Computed values

According to r2SCAN on r2SCAN+rVV10 geometries, a C atom (in C6H17N3Si; bonded to 2 H and N, and to 3 W of the surface) of reacted SiH(NMe2)3 (split into C6H18N3Si (on W) and H (on W)) on uncovered (110) face of tungsten (0.88 nm⁻² coverage) (remark: other products may be lower) has a ground-state QTAIM charge of C of -0.13 e, a final-state partial charge on C from Bader analysis, including the charge of the core hole of -0.89 e and a ΔN<sub>Bader</sub> of the adsorbate (core-hole state minus ground state, overestimates charge transfer) of 0.71.
According to r2SCAN on r2SCAN+rVV10 geometries, a C atom (in C11H20O2; bonded to 4 C; one of 2 alike) of reacted 2,2,6,6-tetramethyl-3,5-heptanedione (enol) (turned into C12H23O2 (with CH3 from the slab, on Si)) on amorphous SiO<sub>2</sub> with a surface Si-CH<sub>3</sub> density of 4.1 nm⁻² (0.34 nm⁻² coverage) (remark: one small patch, and a learned potential made the glass; other products may be lower) has a ground-state QTAIM charge of C of 0.08 e, a final-state partial charge on C from Bader analysis, including the charge of the core hole of -1.01 e, a ΔN<sub>Bader</sub> of the adsorbate (core-hole state minus ground state, overestimates charge transfer) of 0.11 and a range (max − min) of C 1s shifts over like atoms in the initial-state approximation of 0.23 eV.
At the r2SCAN on r2SCAN+rVV10 geometries level, a C atom (in CH3Al; bonded to 3 H and Al) of reacted AlHMe2 (split into CH3Al (on Mo), H (on Mo) and CH3 (on Mo)) on uncovered (110) face of molybdenum (0.89 nm⁻² coverage) (remark: other products may be lower) shows a ground-state QTAIM charge of C of -0.76 e.
At the r2SCAN on r2SCAN+rVV10 geometries level, a C atom (bonded to 3 H and Al; one of 2 alike) of intact adsorbed AlMe2Cl on uncovered (111) face of copper (1.14 nm⁻² coverage) shows a ground-state QTAIM charge of C of -0.73 e, a final-state partial charge on C from Bader analysis, including the charge of the core hole of -1.37 e and a ΔN<sub>Bader</sub> of the adsorbate (core-hole state minus ground state, overestimates charge transfer) of 0.47.
According to r2SCAN on r2SCAN+rVV10 geometries, a C atom (bonded to 3 H and N; one of 4 alike) of intact adsorbed SiMe2(NMe2)2 on amorphous Al<sub>2</sub>O<sub>3</sub> with a surface OH density of 7.2 nm⁻² (0.90 nm⁻² coverage) (remark: one small patch, and a learned potential made the glass; the surface is metastable, as it has a lower form) has a ground-state QTAIM charge of C of 0.24 e, a final-state partial charge on C from Bader analysis, including the charge of the core hole of -0.82 e, a ΔN<sub>Bader</sub> of the adsorbate (core-hole state minus ground state, overestimates charge transfer) of 0.10 and a range (max − min) of C 1s shifts over like atoms in the initial-state approximation of 0.20 eV.
According to r2SCAN on r2SCAN+rVV10 geometries, a C atom (in C4F5; bonded to F and 2 C) of reacted hexafluorobutadiene (split into C4F5 (on Co and Si) and F (on Si)) on bare CoSi2(111), ending in a Si-Co-Si trilayer (coverage 0.91 per nm²) (remark: other products may be lower) has a ground-state QTAIM charge of C of 0.37 e, a final-state partial charge on C from Bader analysis, including the charge of the core hole of -0.52 e and a ΔN<sub>Bader</sub> of the adsorbate (core-hole state minus ground state, overestimates charge transfer) of 0.77.
According to r2SCAN on r2SCAN+rVV10 geometries, a C atom (in C6H18N3Zr; bonded to 3 H and N; one of 6 alike) of reacted Zr(NMe2)4 (split into C6H18N3Zr (on Hf and O) and C2H7N (with H from the slab, with no bond to the surface)) on hydroxylated monoclinic HfO2(-111), with 2.3 terminal OH and 2.3 bridging OH per nm² (coverage 0.76 per nm²) (remark: other products may be lower) has a ground-state QTAIM charge of C of 0.45 e, a final-state partial charge on C from Bader analysis, including the charge of the core hole of -0.73 e, a ΔN<sub>Bader</sub> of the adsorbate (core-hole state minus ground state, overestimates charge transfer) of 0.19 and a range (max − min) of C 1s shifts over like atoms in the initial-state approximation of 0.25 eV.
At the r²SCAN level, a defect pair of C substituting for N and C substituting for Si in β-Si<sub>3</sub>N<sub>4</sub> (space group P6<sub>3</sub>/m) (charge -1, on the N site with 3 Si at 1.73 to 1.74 Å, atom: C with 1 C at 1.37 Å and 2 N at 1.46 Å, part of the defect) shows a C Bader charge q (ground state) of 0.63 e.
According to r2SCAN on r2SCAN+rVV10 geometries, a C atom (in C5H5; bonded to H and 2 C, and to 2 Ru of the surface) of the adsorbed product of the step RuCp2 → Ru(C5H5)* + C5H5* on uncovered (0001) face of ruthenium (0.99 nm⁻² coverage) (remark: the product may have lower forms) has a ground-state QTAIM charge of C of -0.19 e, a final-state partial charge on C from Bader analysis, including the charge of the core hole of -1.19 e and a ΔN<sub>Bader</sub> of the adsorbate (core-hole state minus ground state, overestimates charge transfer) of 0.84.
According to r2SCAN on r2SCAN+rVV10 geometries, a C atom (bonded to H, O and 2 C) of intact adsorbed AlMe2(OiPr) on amorphous InGaZnO<sub>4</sub> with a surface OH density of 6.9 nm⁻² (0.86 nm⁻² coverage) (remark: one small patch, and a learned potential made the glass; the surface is metastable, as it has a lower form; a bond of the surface opens) has a ground-state QTAIM charge of C of 0.48 e, a final-state partial charge on C from Bader analysis, including the charge of the core hole of -0.56 e and a ΔN<sub>Bader</sub> of the adsorbate (core-hole state minus ground state, overestimates charge transfer) of 0.13.
According to r2SCAN on r2SCAN+rVV10 geometries, a C atom (in CH3; bonded to 3 H, and to Si of the surface) of reacted InMe3 (split into C2H6In (on Si and Ti) and CH3 (on Si)) on bare C54-TiSi2(001) (coverage 0.64 per nm²) (remark: the thin slab distorts; the surface is metastable, as it has a lower form; other products may be lower) has a ground-state QTAIM charge of C of -0.65 e, a final-state partial charge on C from Bader analysis, including the charge of the core hole of -1.35 e and a ΔN<sub>Bader</sub> of the adsorbate (core-hole state minus ground state, overestimates charge transfer) of 0.47.
At the r2SCAN on r2SCAN+rVV10 geometries level, a C atom (bonded to 3 H and Si; one of 2 alike) of intact adsorbed SiMe2(NMe2)2 on clean (110)-oriented RuAl surface (1.00 nm⁻² coverage) shows a ground-state QTAIM charge of C of -0.84 e and a range (max − min) of C 1s shifts over like atoms in the initial-state approximation of 0.10 eV.
According to r²SCAN, migration of the C interstitial in Ir (space group Fm-3m) (at the highest-energy saddle point for 3D diffusion, C coordinated by 3 Ir) has a net Bader charge of carbon of -0.46 e and a carbon atomic volume V from Bader partitioning of 6.5 Å^3.
According to r2SCAN on r2SCAN+rVV10 geometries, a C atom (bonded to 3 H and Si; one of 12 alike) of gaseous bis(bis(trimethylsilyl)amido)germanium (Ge(hmds)2) (isolated molecule) has a ground-state QTAIM charge of C of -0.71 e, a final-state partial charge on C from Bader analysis, including the charge of the core hole of -1.41 e and a range (max − min) of C 1s shifts over like atoms in the initial-state approximation of 0.13 eV.
At the r2SCAN on r2SCAN+rVV10 geometries level, a C atom (bonded to 3 H and C; one of 3 alike) of gaseous triethylgallium (GaEt3) (isolated, in vacuum) shows a ground-state QTAIM charge of C of -0.02 e and a final-state partial charge on C from Bader analysis, including the charge of the core hole of -1.08 e.
According to r2SCAN on r2SCAN+rVV10 geometries, a C atom (bonded to O and S, and to Si of the surface) of intact adsorbed COS on clean (100) surface of silicon with p(2×2) ordering of buckled dimers (0.85 nm⁻² coverage) (remark: partly dissociated, with a bond stretched by over 18%) has a ground-state QTAIM charge of C of 0.47 e.
At the r2SCAN on r2SCAN+rVV10 geometries level, a C atom (bonded to 2 H, C and S) of intact adsorbed EtSH on clean (100)-oriented TiN surface (0.86 nm⁻² coverage) shows a ground-state QTAIM charge of C of -0.09 e.
According to r2SCAN on r2SCAN+rVV10 geometries, a C atom (bonded to 2 C and O) of intact adsorbed acetylacetone (enol) on clean (10-10)-oriented AlN surface (1.08 nm⁻² coverage) (remark: at best metastable, as a reacted form is lower) has a ground-state QTAIM charge of C of 0.45 e, a final-state partial charge on C from Bader analysis, including the charge of the core hole of -0.61 e and a ΔN<sub>Bader</sub> of the adsorbate (core-hole state minus ground state, overestimates charge transfer) of 0.24.
According to r2SCAN on r2SCAN+rVV10 geometries, a C atom (in CH3; bonded to 3 H, and to Si of the surface; 1.9 Å above the adsorbate-free surface's top heavy atom) of reacted GaMe3 (split into CH3Ga (on Ni and Si) and 2 × CH3 (on Si)) on pristine NiSi(010) in the Pnma setting with b as the smallest lattice parameter (0.89 nm⁻² coverage) (remark: the thin slab distorts; the surface is metastable, as it has a lower form; other products may be lower) has a ground-state QTAIM charge of C of -0.67 e, a final-state partial charge on C from Bader analysis, including the charge of the core hole of -1.42 e and a ΔN<sub>Bader</sub> of the adsorbate (core-hole state minus ground state, overestimates charge transfer) of 0.48.
At the r2SCAN on r2SCAN+rVV10 geometries level, a C atom (in C2H6Ga; bonded to 3 H and Ga; one of 2 alike) of the adsorbed product of the step O-H* + GaMe3 → O-GaMe2* + CH4 on hydroxylated w-ZnO(0001) with a bridging OH coverage of 5.6 nm⁻² (0.92 nm⁻² coverage) (remark: the slab has an unscreened polarization field; the product may have lower forms) shows a ground-state QTAIM charge of C of -0.38 e, a final-state partial charge on C from Bader analysis, including the charge of the core hole of -1.19 e, a ΔN<sub>Bader</sub> of the adsorbate (core-hole state minus ground state, overestimates charge transfer) of 0.15 and a range (max − min) of C 1s shifts over like atoms in the initial-state approximation of 0.15 eV.
According to r2SCAN on r2SCAN+rVV10 geometries, a C atom (bonded to H, 2 C and Pt; C-C 1.43 Å, C-Pt 2.33 Å; one of 2 alike) of gaseous trimethyl(methylcyclopentadienyl)platinum (Pt(MeCp)Me3) (isolated, in vacuum) has a ground-state QTAIM charge of C of -0.12 e and a final-state partial charge on C from Bader analysis, including the charge of the core hole of -1.24 e.
At the r2SCAN on r2SCAN+rVV10 geometries level, a C atom (bonded to O and 2 C; one of 2 alike) of intact adsorbed acetylacetone (enol) on clean (110)-oriented GaAs surface (0.74 nm⁻² coverage) shows a ground-state QTAIM charge of C of 0.54 e.
At the r2SCAN on r2SCAN+rVV10 geometries level, a C atom (in C5H7O; bonded to 2 C, and to Ta of the surface) of reacted acetylacetone (enol) (split into C5H7O (on Ta) and OH (on Ta)) on distorted cubic TaN(100) without adsorbates (0.65 nm⁻² coverage) (remark: the thin slab distorts; the surface is metastable, as it has a lower form; other products may be lower) shows a ground-state QTAIM charge of C of -0.38 e, a final-state partial charge on C from Bader analysis, including the charge of the core hole of -1.22 e and a ΔN<sub>Bader</sub> of the adsorbate (core-hole state minus ground state, overestimates charge transfer) of 1.12.